InGa3Se4 [Pm] / r2SCAN+rVV10 / conduction-band density of states effective mass: 0.14 m_0 / smallest principal value of the conduction-band effective mass tensor: 0.14 m_0 / largest principal value of the conduction-band effective mass tensor: 0.15 m_0 / CB to CB+1 separation ΔE at the CBM k-point: 0.30 eV / valence-band DOS effective mass: 0.69 m_0 / minimum eigenvalue of the hole effective-mass tensor: 0.14 m_0
α-BeI2 [Ibam] / r2SCAN+rVV10 / conduction-band density of states effective mass: 1.45 m_0 / smallest principal value of the conduction-band effective mass tensor: 0.69 m_0 / largest principal value of the conduction-band effective mass tensor: 1.43 m_0 / CB to CB+1 separation ΔE at the CBM k-point: 0.65 eV / valence-band DOS effective mass: 6.67 m_0 / minimum eigenvalue of the hole effective-mass tensor: 1.54 m_0
ilmenite-type MgGeO3 / r2SCAN / conduction-band density of states effective mass: 0.36 m_0 / smallest principal value of the conduction-band effective mass tensor: 0.35 m_0 / largest principal value of the conduction-band effective mass tensor: 0.40 m_0 / CB to CB+1 separation ΔE at the CBM k-point: 3.01 eV / valence-band DOS effective mass: 10.88 m_0 / minimum eigenvalue of the hole effective-mass tensor: 2.95 m_0
monoclinic ZnBe3I4Br4 [C2] / r2SCAN+rVV10 / conduction-band density of states effective mass: 1.81 m_0 / smallest principal value of the conduction-band effective mass tensor: 0.93 m_0 / largest principal value of the conduction-band effective mass tensor: 4.17 m_0 / CB to CB+1 separation ΔE at the CBM k-point: 1.38 eV / valence-band DOS effective mass: 7.20 m_0 / minimum eigenvalue of the hole effective-mass tensor: 2.05 m_0
monoclinic Na2SnTeO6 [P21/c] / r2SCAN / conduction-band density of states effective mass: 0.49 m_0 / smallest principal value of the conduction-band effective mass tensor: 0.46 m_0 / largest principal value of the conduction-band effective mass tensor: 0.55 m_0 / CB to CB+1 separation ΔE at the CBM k-point: 2.73 eV / valence-band DOS effective mass: 7.76 m_0 / minimum eigenvalue of the hole effective-mass tensor: 3.43 m_0
orthorhombic Li2Cd2AlP3 [Imm2] / r2SCAN / conduction-band density of states effective mass: 0.47 m_0 / smallest principal value of the conduction-band effective mass tensor: 0.24 m_0 / largest principal value of the conduction-band effective mass tensor: 0.62 m_0 / CB to CB+1 separation ΔE at the CBM k-point: 1.03 eV / valence-band DOS effective mass: 0.63 m_0 / minimum eigenvalue of the hole effective-mass tensor: 0.18 m_0
hexagonal Li3MnCuAs2 [P63mc] / r2SCAN / conduction-band density of states effective mass: 2.43 m_0 / smallest principal value of the conduction-band effective mass tensor: 0.74 m_0 / largest principal value of the conduction-band effective mass tensor: 1.40 m_0 / CB to CB+1 separation ΔE at the CBM k-point: 0.01 eV / valence-band DOS effective mass: 1.38 m_0 / minimum eigenvalue of the hole effective-mass tensor: 0.21 m_0
orthorhombic CrSI [Pmmn] / r2SCAN+rVV10 / conduction-band density of states effective mass: 2.60 m_0 / smallest principal value of the conduction-band effective mass tensor: 0.28 m_0 / largest principal value of the conduction-band effective mass tensor: 24.29 m_0 / CB to CB+1 separation ΔE at the CBM k-point: 0.03 eV / valence-band DOS effective mass: 1.37 m_0 / minimum eigenvalue of the hole effective-mass tensor: 0.75 m_0
GaAlSb2 [Pmc21] / r2SCAN+rVV10 / conduction-band density of states effective mass: 0.26 m_0 / smallest principal value of the conduction-band effective mass tensor: 0.10 m_0 / largest principal value of the conduction-band effective mass tensor: 1.32 m_0 / CB to CB+1 separation ΔE at the CBM k-point: 0.25 eV / valence-band DOS effective mass: 0.64 m_0 / minimum eigenvalue of the hole effective-mass tensor: 0.37 m_0
CsNbB2O6 [Pmn21] / r2SCAN / conduction-band density of states effective mass: 1.11 m_0 / smallest principal value of the conduction-band effective mass tensor: 0.74 m_0 / largest principal value of the conduction-band effective mass tensor: 1.83 m_0 / CB to CB+1 separation ΔE at the CBM k-point: 0.28 eV / valence-band DOS effective mass: 4.54 m_0 / minimum eigenvalue of the hole effective-mass tensor: 1.87 m_0
rhombohedral InSiTe3 [R-3] / r2SCAN+rVV10 / conduction-band density of states effective mass: 1.38 m_0 / smallest principal value of the conduction-band effective mass tensor: 0.32 m_0 / largest principal value of the conduction-band effective mass tensor: 0.79 m_0 / CB to CB+1 separation ΔE at the CBM k-point: 0.62 eV / valence-band DOS effective mass: 5.36 m_0 / minimum eigenvalue of the hole effective-mass tensor: 0.51 m_0
monoclinic NaLi4ReO6 [C2] / r2SCAN / conduction-band density of states effective mass: 3.64 m_0 / smallest principal value of the conduction-band effective mass tensor: 2.07 m_0 / largest principal value of the conduction-band effective mass tensor: 3.40 m_0 / CB to CB+1 separation ΔE at the CBM k-point: 0.36 eV / valence-band DOS effective mass: 10.50 m_0 / minimum eigenvalue of the hole effective-mass tensor: 2.69 m_0
trigonal PbThI6 [P-31c] / r2SCAN+rVV10 / conduction-band density of states effective mass: 2.12 m_0 / smallest principal value of the conduction-band effective mass tensor: 0.71 m_0 / largest principal value of the conduction-band effective mass tensor: 1.18 m_0 / CB to CB+1 separation ΔE at the CBM k-point: 0.21 eV / valence-band DOS effective mass: 0.60 m_0 / minimum eigenvalue of the hole effective-mass tensor: 0.58 m_0
rhombohedral IrTe6I3 [R-3c] / r2SCAN+D4 / conduction-band density of states effective mass: 0.71 m_0 / closest approach in energy of the next band to the lowest conduction band in the vicinity of the CBM: 0.36 eV / smallest principal value of the conduction-band effective mass tensor: 0.17 m_0 / largest principal value of the conduction-band effective mass tensor: 0.49 m_0 / CB to CB+1 separation ΔE at the CBM k-point: 0.61 eV / valence-band DOS effective mass: 2.29 m_0
tetragonal Hg3Se2Br2 [P-4m2] / r2SCAN+rVV10 / conduction-band density of states effective mass: 0.07 m_0 / smallest principal value of the conduction-band effective mass tensor: 0.07 m_0 / largest principal value of the conduction-band effective mass tensor: 0.12 m_0 / CB to CB+1 separation ΔE at the CBM k-point: 2.40 eV / valence-band DOS effective mass: 1.59 m_0 / minimum eigenvalue of the hole effective-mass tensor: 0.61 m_0
monoclinic Na2MgSnS4 [P2/m] / r2SCAN / conduction-band density of states effective mass: 0.44 m_0 / smallest principal value of the conduction-band effective mass tensor: 0.28 m_0 / largest principal value of the conduction-band effective mass tensor: 0.64 m_0 / CB to CB+1 separation ΔE at the CBM k-point: 3.47 eV / valence-band DOS effective mass: 3.45 m_0 / minimum eigenvalue of the hole effective-mass tensor: 0.44 m_0